{"formula": "BaPbZr2O6", "sg": "Cm, monoclinic", "xc": "LDA", "shortest distance from Pb to another atom [Å]": 2.333}
{"formula": "PbSn", "sg": "P2/c, monoclinic", "xc": "PBEsol", "shortest distance from Pb to another atom [Å]": 3.098}
{"formula": "CaPbNb2O6", "sg": "P4mm, tetragonal", "xc": "PBEsol", "remark": "doubtful", "shortest distance from Pb to another atom [Å]": 2.700}
{"formula": "Pb2SnTiS6", "sg": "Pm, monoclinic", "xc": "rVV10", "shortest distance from Pb to another atom [Å]": 2.849}